Ag2As2Cs3K [Pm]
functional: PBE
remark: doubtful
hole effective mass mh* harmonically averaged over directions: 1.745 m₀

MoO6PbSn [P312]
functional: PBEsol
hole effective mass mh* harmonically averaged over directions: 0.624 m₀